Computed values

Compound  Symmetry  System  Method  Ionization energy [eV]
Sb2Se3  -  sheet  HSE06  5.66
monoclinic SnGeSb2Te5  Cm  (010) surface, slab thickness = 12.2 Å  GGA-PBEsol  4.52